DFT results

r²SCAN+rVV10 run on amorphous SiOCN with 11% H (modelled as Si40O40N18C10H14), reaction Si-N + H2O → Si-OH + H-N of one molecule with one Si-N bond, at one 1.73 Å bond picked for a low transition state, with the attacked Si bonded to 2 O, 1 N and 1 C, and the leaving N to 3 Si at angles of 107° and 135° to the bond, in the product (remark: the glass is a bond-switching model; the attacked bond doesn't fully break) finished: separation between the Si under attack and the departing N = 1.97 Å, d(Si–O) between the attacked atom and the O from the molecule = 1.72 Å, O–H distance (O from the molecule, H the transferred atom) = 2.12 Å, separation between the departing nitrogen and the hydrogen being transferred = 1.02 Å
r²SCAN+rVV10 run on amorphous Si3N4, reaction Si-N + H2 → Si-H + H-N of one molecule with one Si-N bond, at one 1.75 Å bond picked as typical, with the attacked Si bonded to 4 N, and the leaving N to 3 Si at angles of 113° and 123° to the bond, in the product (remark: a learned potential made the glass; the attacked bond doesn't fully break) finished: separation between the Si under attack and the departing N = 1.94 Å, Si–H attack distance (target atom to the attacking atom of the molecule) = 1.56 Å, r(attacking H···transferred H) = 2.26 Å, separation between the departing nitrogen and the hydrogen being transferred = 1.04 Å